DFT results

r2SCAN on r2SCAN+rVV10 geometries predicts that a surface Al atom (bonded to 4 O; 2.4 Å below the adsorbate-free surface's top heavy atom) beside reacted ZnEt2 (split into C2H5Zn (on O) and C2H5 (on Al)) on pristine surface of amorphous Al2O3 (surface coverage 0.90 nm⁻²) (remark: one small patch, and a learned potential made the glass; other products may be lower) has a Bader charge on Al in the ground state of 2.48 e and an Al Bader charge (core-hole state, incl. hole charge) of 2.93 e.
r2SCAN gives the Al–C complex (AlB–CN) in h-BN (P6_3/mmc, #194) (at the measured lattice, charge +1, atom: Al with 3 N at 1.78 to 1.98 Å and 1 C at 1.91 Å, part of the defect) a ground-state Bader charge of Al of 2.37 e.
r2SCAN on r2SCAN+rVV10 geometries gives an Al atom (bonded to O and 2 C, and to N of the surface) of intact adsorbed AlMe2(OiPr) on (111) surface of TiN with a full NH overlayer where the next nitrogen layer would lie (surface coverage 1.08 nm⁻²) (remark: an idealized termination; the hole is probably overscreened in this small cell) an Al Bader charge (core-hole state, incl. hole charge) of 2.55 e and an extra electrons in the adsorbate's Bader volumes with the core hole relative to the ground state (overestimate of charge transfer) of 0.37.
r2SCAN gives the vacancy–H complex (V(Al)–H(i)) in rhombohedral LaAlO3 (R-3c, #167) (charge -2, atom: Al with 6 O at 1.81 to 1.93 Å, 3.8 Å from the defect) a ground-state Bader charge of Al of 2.51 e and a change in Al Bader charge relative to the perfect crystal of -0.01 e.
r2SCAN predicts that Al hopping between interstitial positions in Ni2Si (Pnma, #62) (cell setting with b < a < c) has a Bader charge of Al in the lowest-energy configuration of 2.10 e, a local magnetic moment on Al in the most stable configuration of 0 μB, a relaxation volume Ω_rel of the lowest-energy state of 19.9 Å3, a shortest Al–Ni interatomic distance in the most stable configuration of 2.34 Å and a shortest Al–Si interatomic distance in the most stable configuration of 2.61 Å.
r2SCAN on r2SCAN+rVV10 geometries gives an Al atom (in C4H10AlO; bonded to O and C, and to 2 O of the surface) of the adsorbed product of the step AlMe2(OiPr) → AlMe(OiPr)* + Me* on clean wurtzite ZnO(10-10) (surface coverage 0.75 nm⁻²) (remark: the product may have lower forms) a Bader charge on Al in the ground state of 2.41 e, an Al Bader charge (core-hole state, incl. hole charge) of 2.69 e and an extra electrons in the adsorbate's Bader volumes with the core hole relative to the ground state (overestimate of charge transfer) of 0.32.
r2SCAN on r2SCAN+rVV10 geometries gives an Al atom (bonded to 3 O, and to Cu of the surface) of intact adsorbed Al(OMe)3 on clean Cu(111) surface (surface coverage 1.14 nm⁻²) a Bader charge on Al in the ground state of 2.37 e, an Al Bader charge (core-hole state, incl. hole charge) of 2.17 e and an extra electrons in the adsorbate's Bader volumes with the core hole relative to the ground state (overestimate of charge transfer) of 1.12.
r2SCAN predicts that an Al atom (bonded to 5 O at 1.81 to 1.94 Å; 2.3 Å from the defect's centre; 3.4 Å into the amorphous Al2O3 from the electrode's outer plane) at an O vacancy (3.8 Å into the amorphous Al2O3 from the electrode's outer plane) in a stack of W(110)/amorphous Al2O3/W(110) with an excess of 6.2 O atoms nm⁻² (remark: one small model of the interface; the stack has a lower, rebuilt form; includes a wider rearrangement of the stack; a lower structure may be missing) has a Bader charge on Al in the ground state of 2.58 e and an electron gain Δn at the core-hole site (bands within ~1 eV of EF) of 0.16.
r2SCAN on r2SCAN+rVV10 geometries predicts that an Al atom (in CH3Al; bonded to C, and to 4 Mo of the surface) of reacted AlMeCl2 (split into CH3Al (on Mo) and 2 × Cl (on Mo)) on clean Mo(110) surface (surface coverage 0.89 nm⁻²) (remark: other products may be lower) has a Bader charge on Al in the ground state of 1.35 e, an Al Bader charge (core-hole state, incl. hole charge) of 0.28 e and an extra electrons in the adsorbate's Bader volumes with the core hole relative to the ground state (overestimate of charge transfer) of 1.89.
r2SCAN on r2SCAN+rVV10 geometries gives a surface Al atom (bonded to 3 N; 2.0 Å below the adsorbate-free surface's top heavy atom) beside intact adsorbed acetylacetone (enol) on AlN(0001) with 0.75 F per top-layer Al atom (surface coverage 1.00 nm⁻²) (remark: the slab has an unscreened polarization field; a bond of the surface opens) a Bader charge on Al in the ground state of 2.37 e and an Al Bader charge (core-hole state, incl. hole charge) of 2.59 e.
r2SCAN on r2SCAN+rVV10 geometries predicts that an Al atom (in C4H10AlO; bonded to O and C, and to Si of the surface) of the adsorbed product of the step Si-H* + AlMe2(OiPr) → Si-AlMe(OiPr)* + CH4 on (2×1)-reconstructed Si0.5Ge0.5(100) with each dimer atom capped by a single H (surface coverage 0.82 nm⁻²) (remark: one random arrangement of the alloy; the product may have lower forms) has a Bader charge on Al in the ground state of 2.17 e, an Al Bader charge (core-hole state, incl. hole charge) of 1.52 e and an extra electrons in the adsorbate's Bader volumes with the core hole relative to the ground state (overestimate of charge transfer) of 1.19.